First-principles data

ordered Ga₀.₅Al₀.₅N (P3m1, trigonal), -2.25% strain along [0001], no Poisson relaxation | HSE06@PBE | calculated lowest direct bandgap: 4.189 eV